DFT results

Q: What does SCAN give for Ge2I6Sr in C2/m (remark: doubtful: it includes the strain energy of another functional's geometry)?
A: The ΔEf is -1.00 eV atom⁻¹.

Task: estimate the GGA-PBEsol result for the cadmium mercury zinc sulfide Cd2HgZnS4 in Amm2.
Answer: ΔEf -0.56 eV atom⁻¹

Q: What does HSE give for the rhodium copper arsenide RhCuAs in F-43m (remark: doubtful: it includes the strain energy of another functional's geometry)?
A: The ΔEf is -0.22 eV atom⁻¹.

Q: What does r²SCAN give for Ta4AlSi in I422?
A: The ΔEf is -0.42 eV atom⁻¹.

Task: estimate the DFT-LDA result for Pb6SSeTe4 in C2/m.
Answer: ΔEf -0.42 eV atom⁻¹

Q: What does PET-OMat-S+D3(BJ) (machine-learned potential) give for Bi3SbSe2Te4 in R3m?
A: The ΔEf is -0.24 eV atom⁻¹.

Task: estimate the optB88-vdW result for intermetallic AlSc4Zr in P4/mmm.
Answer: ΔEf -0.16 eV atom⁻¹

Task: estimate the HSE result for the bismuth gallium aluminum arsenide BiGaAlAs3 in C222_1.
Answer: ΔEf -0.17 eV atom⁻¹

Task: estimate the r2SCAN+rVV10 result for the cadmium tin iodide CdSn2I6 in C2/m.
Answer: ΔEf -0.85 eV atom⁻¹

Task: estimate the DFT-LDA result for the magnesium aluminum niobium oxide Mg2AlNbO6 in Fm-3m (remark: doubtful: it includes the strain energy of another functional's geometry).
Answer: ΔEf -2.76 eV atom⁻¹

Q: What does GGA-PBEsol give for LaZnGe2Si in I4mm?
A: The ΔEf is -0.41 eV atom⁻¹.

Task: estimate the DFT-LDA result for intermetallic Au3ZnAl2 in P4/mmm.
Answer: ΔEf -0.31 eV atom⁻¹

Q: What does r2SCAN+D3(BJ) give for Br4ClITi2 in Pm?
A: The ΔEf is -1.61 eV atom⁻¹.

Q: What does rSCAN give for the beryllium silver bromide BeAg2Br4 in I-42m (remark: doubtful: it includes the strain energy of another functional's geometry)?
A: The ΔEf is -0.84 eV atom⁻¹.

Q: What does SCAN give for AsGa4In3P6 in R3m (remark: doubtful: it includes the strain energy of another functional's geometry)?
A: The ΔEf is -0.36 eV atom⁻¹.

Q: What does PET-OMAD-S (machine-learned potential) give for CaScPt2Al in I-4m2?
A: The ΔEf is -1.00 eV atom⁻¹.